| Formula | Space group | System | Functional | Remark | Result |
|---|---|---|---|---|---|
| Ti3WSi8 | C222 | - | optB86b-vdW | - | near-Fermi-level density of states (DOS, window half-width ≈ 0.4 eV) 0.344 states/eV per atom |
| tetragonal Mo$_5$Cr$_4$ | I4/mmm | - | HSE | - | near-Fermi-level density of states (DOS, window half-width ≈ 0.4 eV) 0.474 states/eV per atom |
| hexagonal SrAu$_6$Ga$_4$ | P$\bar{6}$m2 | - | HSE12 | - | near-Fermi-level density of states (DOS, window half-width ≈ 0.4 eV) 0.277 states/eV per atom |
| triclinic Ca$_8$PtIn$_2$ | P$\bar{1}$ | substitutional Sn impurity at the In site (SnIn), 1 in every 6 substituted | r²SCAN | - | near-Fermi-level density of states (DOS, window half-width ≈ 0.4 eV) 0.640 states/eV per atom |
| tetragonal Rh$_4$CoAl$_5$ | P4/mmm | substitutional Au impurity at the Co site (AuCo), 1 in every 4 substituted | GGA-PBEsol | - | near-Fermi-level density of states (DOS, window half-width ≈ 0.4 eV) 0.380 states/eV per atom; spin polarization around the Fermi energy 1.84 %; total spin magnetic moment of the cell 1.388 μB; maximum local spin moment 0.496 μB |
| Hf4Pd | I4/mmm | Zr substituting for Hf (13-fold site), 1 in 20 | r²SCAN | - | near-Fermi-level density of states (DOS, window half-width ≈ 0.4 eV) 0.949 states/eV per atom |
| TiPtAl | P63/mmc | Ge substituting for Al, 1 in 12 | r2SCAN+SOC | - | near-Fermi-level density of states (DOS, window half-width ≈ 0.4 eV) 0.686 states/eV per atom |
| orthorhombic IrCuAl$_2$ | Cmme | substitutional Sn impurity at the Al site (SnAl) (12-fold site), 1 in every 24 substituted | r2SCAN+SOC | - | near-Fermi-level density of states (DOS, window half-width ≈ 0.4 eV) 0.138 states/eV per atom |
| monoclinic Hf$_2$TiSnTe$_5$S$_3$ | Pm | - | r2SCAN+rVV10 | - | near-Fermi-level density of states (DOS, window half-width ≈ 0.4 eV) 0.276 states/eV per atom |
| tetragonal MoPt$_6$Pd | P4/mmm | substitutional Au impurity at the Pt site (AuPt) (next to 4 Pd and 8 Pt), 1 in every 24 substituted | HSE | - | near-Fermi-level density of states (DOS, window half-width ≈ 0.4 eV) 0.690 states/eV per atom |
| trigonal HfZr$_4$TiN$_6$ | P3m1 | neutral vacancy on the N sublattice (VN) (site 6 of 6), 36-atom supercell | r²SCAN | - | near-Fermi-level density of states (DOS, window half-width ≈ 0.4 eV) 0.347 states/eV per atom |
| orthorhombic WV$_2$IrO$_8$ | Imm2 | - | MVS | - | near-Fermi-level density of states (DOS, window half-width ≈ 0.4 eV) 0.292 states/eV per atom; spin polarization around the Fermi energy 91.90 %; maximum local spin moment 1.602 μB |
| monoclinic ordered Sn$_{0.5}$Si$_2$Ge$_{1.5}$C | Cm | neutral Ge antisite on the C site (GeC), 30-atom supercell | HSE12s | - | near-Fermi-level density of states (DOS, window half-width ≈ 0.4 eV) 0.107 states/eV per atom |
| LaZnSi | I-4m2 | - | r²SCAN | - | near-Fermi-level density of states (DOS, window half-width ≈ 0.4 eV) 0.510 states/eV per atom |
| tetragonal VIr | - | substitutional As impurity at the Ir site (As$_{\mathrm{Ir}}$), 1 in every 16 substituted | HSE | - | near-Fermi-level density of states (DOS, window half-width ≈ 0.4 eV) 0.603 states/eV per atom |
| orthorhombic PtPd$_{14}$Bi | Amm2 | neutral vacancy on the Pd sublattice (VPd) (site 5 of 7), 32-atom supercell | vdW-DF-C09 | - | near-Fermi-level density of states (DOS, window half-width ≈ 0.4 eV) 1.492 states/eV per atom |
| orthorhombic SrCuO$_2$ | - | - | LDA | - | near-Fermi-level density of states (DOS, window half-width ≈ 0.4 eV) 0.177 states/eV per atom |
| cubic Cu$_6$InO$_8$ | Fm$\bar{3}$m | substitutional Pb impurity at the In site (PbIn), 1 in every 4 substituted | LDA | - | near-Fermi-level density of states (DOS, window half-width ≈ 0.4 eV) 0.433 states/eV per atom |
| tetragonal ZrNb$_2$Al | P4/mmm | - | r²SCAN | - | near-Fermi-level density of states (DOS, window half-width ≈ 0.4 eV) 0.893 states/eV per atom |
| Cr23C6 | Fm-3m | Au substituting for Cr (4-fold site), 1 in 23 | r2SCAN+rVV10 | - | near-Fermi-level density of states (DOS, window half-width ≈ 0.4 eV) 0.791 states/eV per atom |
| monoclinic Au$_4$GeBi$_2$ | P2$_1$/m | neutral vacancy on the Bi sublattice (VBi) (next to 6 Au and 1 Ge), 28-atom supercell | HISS | - | near-Fermi-level density of states (DOS, window half-width ≈ 0.4 eV) 0.333 states/eV per atom |
| monoclinic Hf$_2$ZrCN$_2$ | C2/m | - | OFR2 | - | near-Fermi-level density of states (DOS, window half-width ≈ 0.4 eV) 0.260 states/eV per atom |
| hexagonal Zn$_{15}$In | P$\bar{6}$m2 | substitutional Sn impurity at the Zn site (SnZn) (site 3 of 5), 1 in every 45 substituted | r²SCAN | - | near-Fermi-level density of states (DOS, window half-width ≈ 0.4 eV) 0.208 states/eV per atom |
| L12 AuCu$_3$ | Pm$\bar{3}$m | substitutional Fe impurity at the Cu site (FeCu), 1 in every 24 substituted | HSE | - | near-Fermi-level density of states (DOS, window half-width ≈ 0.4 eV) 0.248 states/eV per atom; spin polarization around the Fermi energy -5.98 %; total spin magnetic moment of the cell 3.424 μB; maximum local spin moment 3.498 μB |
| tetragonal ordered Ta$_{0.6}$Nb$_{0.4}$ | I4/mmm | substitutional Mo impurity at the Ta site (MoTa) (next to 4 Nb and 4 Ta), 1 in every 15 substituted | r²SCAN | - | near-Fermi-level density of states (DOS, window half-width ≈ 0.4 eV) 1.271 states/eV per atom |
| tetragonal Ti$_2$RhPtCuAgAl$_2$ | I$\bar{4}$ | - | GGA-PBEsol | - | near-Fermi-level density of states (DOS, window half-width ≈ 0.4 eV) 0.575 states/eV per atom; mixing energy relative to Ti$_2$RhPtCu$_2$Al$_2$ and Ti$_2$RhPtAg$_2$Al$_2$ in the P$\bar{4}$m2 structure 1.959 meV atom⁻¹ |
| Ga5Al7 | C2/m | - | HSE | - | near-Fermi-level density of states (DOS, window half-width ≈ 0.4 eV) 0.351 states/eV per atom |
| monoclinic SrAuSbSe$_3$ | P2$_1$/m | substitutional La impurity at the Sr site (LaSr), 1 in every 4 substituted | OFR2 | - | near-Fermi-level density of states (DOS, window half-width ≈ 0.4 eV) 0.173 states/eV per atom |
| tetragonal SrLaRh$_2$N$_2$ | P$\bar{4}$m2 | neutral vacancy on the Sr sublattice (VSr), 24-atom supercell | r2SCAN-L | doubtful | near-Fermi-level density of states (DOS, window half-width ≈ 0.4 eV) 0.405 states/eV per atom |
| hexagonal HfTaNi$_6$ | P$\bar{6}$m2 | neutral vacancy on the Ni sublattice (VNi) (site 2 of 2), 24-atom supercell | r²SCAN | - | near-Fermi-level density of states (DOS, window half-width ≈ 0.4 eV) 0.476 states/eV per atom |
| hexagonal Sr$_{16}$Cu$_{15}$Pd | P$\bar{6}$m2 | - | GGA-PBEsol | - | near-Fermi-level density of states (DOS, window half-width ≈ 0.4 eV) 0.581 states/eV per atom |
| tetragonal Y$_3$Fe$_4$Si$_4$ | I$\bar{4}$2m | substitutional Ti impurity at the Y site (TiY), 1 in every 9 substituted | MN15-L | - | near-Fermi-level density of states (DOS, window half-width ≈ 0.4 eV) 0.758 states/eV per atom |